Computed values

| crystal | space group | system | theory | remark | result |
|---|---|---|---|---|---|
| SrAgIn | P31m | substitutional gold on the silver site (Au_{Ag}) (next to 3 In and 6 Sr), 1 of 9 replaced | r2SCAN | - | density of states within about 0.4 eV of the Fermi level 0.551 states/eV per atom |
| BaAu2GaAl | Cmme | substitutional cadmium on the gold site (Cd_{Au}) (4-fold site), 1 of 12 replaced | PBEsol | - | lattice constant a 6.500 Å; lattice constant b 6.532 Å; lattice constant c 10.49 Å; mean distance from the doped site to its 4 nearest neighbours 2.755 Å; change in volume per atom 0.678 % |
| YbAl2Ge2 | P-3m1 | (0001) surface plane, slab thickness = 20.2 Å | WC | doubtful | density of states within about 0.2 eV of the Fermi level 0.970 states/eV per atom |
| eta-Nb3Cr3C | - | - | HSE03 | doubtful: the average over energy may be far from the value at the Fermi level itself, and can even change the other way | density of states within about 0.4 eV of the Fermi level 0.434 states/eV per atom |